cadmium telluromolybdate (CdMoTeO6) (P-42_1m, No. 113) | r²SCAN and r²SCAN+rVV10 (remark: signs depend on the cell's orientation) | Pockels coefficient (r41): -4.75 pm/V | Pockels coefficient (r63): -2.09 pm/V